First-principles data

r²SCAN gives Sc2SrO4 [Cmcm] a mean Sr on-site force constant of 156 N/m, a mean Sc on-site force constant of 246 N/m and a mean O on-site force constant of 164 N/m.
r²SCAN gives ScBa2O3F [I4mm] a mean Ba on-site force constant of 108 N/m, a mean Sc on-site force constant of 282 N/m, a mean O on-site force constant of 135 N/m and a mean F on-site force constant of 48 N/m.
r2SCAN+rVV10 gives CaSrBa2Sb2O [Immm] a mean Ba on-site force constant of 59 N/m, a mean Sr on-site force constant of 97 N/m, a mean Ca on-site force constant of 70 N/m, a mean Sb on-site force constant of 71 N/m and a mean O on-site force constant of 70 N/m.
r²SCAN predicts that wurtzite-stannite MnCu2GeSe4 has a mean Cu on-site force constant of 64 N/m, a mean Mn on-site force constant of 93 N/m, a mean Ge on-site force constant of 188 N/m and a mean Se on-site force constant of 132 N/m.
r2SCAN+U gives h-Fe3O4 [Cmcm] a mean Fe on-site force constant of 196 N/m and a mean O on-site force constant of 174 N/m.
r²SCAN predicts that RhGaMgO4 [P4_122] has a mean Mg on-site force constant of 182 N/m, a mean Ga on-site force constant of 275 N/m, a mean Rh on-site force constant of 553 N/m and a mean O on-site force constant of 238 N/m.
r2SCAN+U predicts that CoYF5 [C2/c] has a mean Y on-site force constant of 272 N/m, a mean Co on-site force constant of 221 N/m and a mean F on-site force constant of 109 N/m.
r²SCAN predicts that ZnLaF5 [C2/c] has a mean La on-site force constant of 232 N/m, a mean Zn on-site force constant of 178 N/m and a mean F on-site force constant of 89 N/m.
r²SCAN gives FeB-type CuLa a mean La on-site force constant of 62 N/m and a mean Cu on-site force constant of 52 N/m.
r2SCAN+rVV10 gives BaAs2F12 [P1] a mean Ba on-site force constant of 93 N/m, a mean As on-site force constant of 840 N/m and a mean F on-site force constant of 190 N/m.
r²SCAN gives palladinite (PdO) a mean Pd on-site force constant of 320 N/m and a mean O on-site force constant of 254 N/m.
r²SCAN gives Bi2Sr2O7 [Imma] a mean Sr on-site force constant of 101 N/m, a mean Bi on-site force constant of 446 N/m and a mean O on-site force constant of 162 N/m.
r²SCAN gives AuCu3S2 [P1] a mean Cu on-site force constant of 83 N/m, a mean Au on-site force constant of 110 N/m and a mean S on-site force constant of 174 N/m.
r2SCAN+rVV10 predicts that Sn2P2Se6 [P21/c] has a mean Sn on-site force constant of 43 N/m, a mean P on-site force constant of 284 N/m and a mean Se on-site force constant of 109 N/m.
r²SCAN gives Ti6CO2 [P-31m] a mean Ti on-site force constant of 181 N/m, a mean C on-site force constant of 240 N/m and a mean O on-site force constant of 183 N/m.
r²SCAN gives Mn5B3 [I4/mcm] a mean Mn on-site force constant of 246 N/m and a mean B on-site force constant of 198 N/m.
r2SCAN+U predicts that FeSrSbO5 [C2/c] has a mean Sr on-site force constant of 118 N/m, a mean Fe on-site force constant of 346 N/m, a mean Sb on-site force constant of 573 N/m and a mean O on-site force constant of 219 N/m.
r2SCAN+rVV10 gives ZnTbCsSe3 [Cmcm] a mean Cs on-site force constant of 29 N/m, a mean Tb on-site force constant of 121 N/m, a mean Zn on-site force constant of 93 N/m and a mean Se on-site force constant of 101 N/m.
r2SCAN+U predicts that CrLi2F6 [P2_1/c] has a mean Li on-site force constant of 49 N/m, a mean Cr on-site force constant of 612 N/m and a mean F on-site force constant of 144 N/m.
r²SCAN predicts that TlMoO2(PO4) [Fddd] has a mean Tl on-site force constant of 23 N/m, a mean Mo on-site force constant of 763 N/m, a mean P on-site force constant of 965 N/m and a mean O on-site force constant of 321 N/m.
r²SCAN gives colquiriite-type GaCaLiF6 a mean Li on-site force constant of 59 N/m, a mean Ca on-site force constant of 142 N/m, a mean Ga on-site force constant of 389 N/m and a mean F on-site force constant of 123 N/m.
r²SCAN predicts that D019 Al3La has a mean La on-site force constant of 114 N/m and a mean Al on-site force constant of 91 N/m.
r2SCAN+rVV10 gives In3AsP2 [Cc] a mean In on-site force constant of 139 N/m, a mean As on-site force constant of 160 N/m and a mean P on-site force constant of 164 N/m.
r²SCAN gives Ga5AgSe4S4 [P-42m] a mean Ag on-site force constant of 55 N/m, a mean Ga on-site force constant of 164 N/m, a mean Se on-site force constant of 138 N/m and a mean S on-site force constant of 140 N/m.
r²SCAN gives Ho2SiO5 [P21/c] a mean Ho on-site force constant of 242 N/m, a mean Si on-site force constant of 746 N/m and a mean O on-site force constant of 269 N/m.
r2SCAN+rVV10 gives SnGe7Te8 [R3m] a mean Sn on-site force constant of 69 N/m, a mean Ge on-site force constant of 61 N/m and a mean Te on-site force constant of 77 N/m.
r²SCAN predicts that Zn12Sm [I4/mmm] has a mean Sm on-site force constant of 122 N/m and a mean Zn on-site force constant of 81 N/m.
r²SCAN gives HgCs2F4 [I4/mmm] a mean Cs on-site force constant of 32 N/m, a mean Hg on-site force constant of 164 N/m and a mean F on-site force constant of 48 N/m.
r2SCAN+rVV10 gives CuC2N3 [Cmcm] a mean Cu on-site force constant of 184 N/m, a mean C on-site force constant of 946 N/m and a mean N on-site force constant of 670 N/m.
r²SCAN predicts that Sr2OsH6 [Fm-3m] has a mean Sr on-site force constant of 89 N/m, a mean Os on-site force constant of 487 N/m and a mean H on-site force constant of 84 N/m.
r²SCAN gives KPO2NH [R-3] a mean K on-site force constant of 40 N/m, a mean P on-site force constant of 973 N/m, a mean O on-site force constant of 350 N/m, a mean N on-site force constant of 581 N/m and a mean H on-site force constant of 243 N/m.
r²SCAN gives AlBaGeH [P3m1] a mean Ba on-site force constant of 78 N/m, a mean Al on-site force constant of 139 N/m, a mean Ge on-site force constant of 111 N/m and a mean H on-site force constant of 65 N/m.